Calculated properties

Crystal & Case & Method & Remark & Result \\
\hline
product complex (PC) for the ligand exchange GeCl3CH2CH3(g) + Zn(C2H5)2(g) → GeCl2(CH2CH3)2(g) + Zn(C2H5)Cl(g) & singlet state & r2SCAN-D4//ωB97X-D3(BJ) & not checked against measurements & enthalpy change from the free reactants at 298 K -131.7 kJ mol⁻¹ \\
gas-phase reaction (cod)Ir(acac) + SiH2Cl2 → (cod)Ir(SiHCl2) + acacH & Hacac: acetylacetone (enol), acac: acetylacetonate, cod: 1,5-cyclooctadiene & PW6B95-D3(BJ)//ωB97X-D3(BJ) & not checked against measurements & enthalpy of the singlet transition state for step 1 of 2 relative to the separated reactants at 298 K 0.5 kJ mol⁻¹ \\